{"compound": "Ba1 O6 Ru2 Sr1", "space_group": "Imm2, #44", "method": "revPBE", "magnetic moment per atom [Bohr magnetons per atom]": 0.38}